Formula; Space group; System; Functional; Remark; γ_surf [J m-2]
Mn2Ta2O7; C2/m; (110) surface, 10.5 Å film; PBEsol; not the ground state; 0.57